{"formula": "tetragonal HfTiSb", "sg": "I4/mmm", "xc": "DFT-r2SCAN", "energy of formation [eV/atom]": -0.6}
{"formula": "hexagonal Hf5Sn3O", "sg": "P6_3/mcm", "xc": "DFT-r2SCAN", "energy of formation [eV/atom]": -0.9}
{"formula": "monoclinic Ca2LuRuO6", "sg": "P2_1/c", "xc": "DFT-r2SCAN", "energy of formation [eV/atom]": -2.7}
{"formula": "tetragonal ordered RaZr0.75Ti0.25O3", "sg": "P4/mmm", "xc": "DFT-r2SCAN", "energy of formation [eV/atom]": -3.4}
{"formula": "pabstite (BaSnSi3O9)", "xc": "r²SCANh", "energy of formation [eV/atom]": -2.9}
{"formula": "hexagonal Hf2TaMn3", "sg": "P6_3/mmc", "xc": "DFT-PBEsol", "energy of formation [eV/atom]": -0.2}
{"formula": "hexagonal AcRh6Sn4", "sg": "P-6m2", "xc": "DFT-r2SCAN", "energy of formation [eV/atom]": -0.6}
{"formula": "tetragonal BaHg2Sn2", "sg": "P4/nmm", "xc": "DFT-r2SCAN", "energy of formation [eV/atom]": -0.4}
{"formula": "tetragonal Ca11(CN2)2N6", "sg": "P4_2/mnm", "xc": "DFT-r2SCAN", "energy of formation [eV/atom]": -1.0}
{"formula": "rhombohedral Nb3Mo3Ge2", "sg": "R32", "xc": "DFT-r2SCAN", "energy of formation [eV/atom]": -0.3}
{"formula": "tetragonal HgCd2Te2Se", "sg": "I-4m2", "xc": "r²SCAN+rVV10", "energy of formation [eV/atom]": -0.5}
{"formula": "tetragonal Hf5Ge3", "sg": "I4/mcm", "xc": "DFT-r2SCAN", "energy of formation [eV/atom]": -0.7}
{"formula": "orthorhombic Tm4CuAg3Hg2", "sg": "Amm2", "xc": "DFT-r2SCAN", "energy of formation [eV/atom]": -0.4}
{"formula": "cubic Cu2ZrIn", "sg": "Fm-3m", "xc": "DFT-r2SCAN", "energy of formation [eV/atom]": -0.3}
{"formula": "tetragonal Hf4MnZn3", "sg": "P4/mmm", "xc": "DFT-r2SCAN", "energy of formation [eV/atom]": -0.2}
{"formula": "wolframite-type scandium tantalate", "sg": "P2/c", "xc": "r²SCAN+rVV10", "energy of formation [eV/atom]": -3.5}
{"formula": "orthorhombic Ba4Tm6O13", "sg": "Iba2", "xc": "DFT-r2SCAN", "energy of formation [eV/atom]": -3.5}
{"formula": "triclinic HgSb2", "sg": "P1", "case": "no spin", "xc": "r²SCAN+rVV10", "energy of formation [eV/atom]": 0.1}
{"formula": "ScReSi", "sg": "Pnma", "xc": "DFT-r2SCAN", "energy of formation [eV/atom]": -0.7}
{"formula": "monoclinic Zn3Te2Se", "sg": "Cc", "xc": "r²SCAN+rVV10", "energy of formation [eV/atom]": -0.6}
{"formula": "tetragonal Ag3SbO4", "sg": "P4_122", "xc": "HSEsol", "energy of formation [eV/atom]": -0.7}
{"formula": "cubic ordered Hg0.75Cd0.25Te", "sg": "P-43m", "xc": "DFT-r2SCAN", "energy of formation [eV/atom]": -0.3}
{"formula": "Ca7Tl3O2", "sg": "Cmmm", "xc": "vdW-DF-cx", "energy of formation [eV/atom]": -1.3}
{"formula": "ν-DyBO3", "sg": "P-1", "xc": "r²SCAN0", "energy of formation [eV/atom]": -3.4}
{"formula": "Cd4TeSe3", "sg": "Pmm2", "xc": "B3LYP", "energy of formation [eV/atom]": -0.8}
{"formula": "tetragonal KInSe2", "sg": "I-42d", "xc": "DFT-r2SCAN", "energy of formation [eV/atom]": -1.1}
{"formula": "tetragonal Ta3Si", "sg": "P4_2/n", "measured": "formation enthalpy = -37 kcal/mol (298 K)", "xc": "DFT-r2SCAN", "energy of formation [eV/atom]": -0.5}
{"formula": "BaCaCrF7", "sg": "P21/c", "xc": "r²SCAN+U", "energy of formation [eV/atom]": -3.8}
{"formula": "orthorhombic In5P3S3", "sg": "Pmm2", "xc": "DFT-HSE06", "energy of formation [eV/atom]": -0.5}
{"formula": "zinc aluminate spinel", "measured": "formation enthalpy = -2067 kJ/mol (cubic)", "xc": "DFT-HSE06", "energy of formation [eV/atom]": -2.8}
{"formula": "trigonal LiHf3Te6", "sg": "P-3m1", "xc": "optB86b-vdW", "energy of formation [eV/atom]": -0.8}
{"formula": "tetragonal ordered Hf0.5Zr0.5C", "sg": "P4/mmm", "xc": "DFT-r2SCAN", "energy of formation [eV/atom]": -1.0}